Calculated properties

When MgIrF6 (#148) is calculated with r2SCAN+D3(BJ), the enthalpy of formation is -2.48 eV per atom.